Simulation summary

* Rb₂PtC₂ (rubidium platinum carbide) in P3̄m1, (213̄0) slab, terminated by Rb over PtC₂: r2SCAN E_surf 0.3 J/m2